orthorhombic BeSiN2 (Pna21)
functional: HSE
computed lowest direct bandgap: 6.66 eV
D$_{calc}$: 3.26 g/cm³
E$_{compound}$ − E$_{competing}$ phases: -141 meV atom⁻¹
experiment: density 3.24 g/cm³ (298 K, X-ray)

magnesium carbodiimide (MgCN$_2$) (P6$_3$/mmc)
functional: HSE
computed lowest direct bandgap: 5.39 eV

ZnBe$_3$TeO$_7$ (R3m)
functional: r²SCAN
computed lowest direct bandgap: 1.76 eV

Ca3V2O8 (C2/c)
functional: HSE
computed lowest direct bandgap: 5.16 eV
experiment: Ca3V2O8 (R3c): optical gap 3.5 eV (fundamental absorption boundary, optical absorption)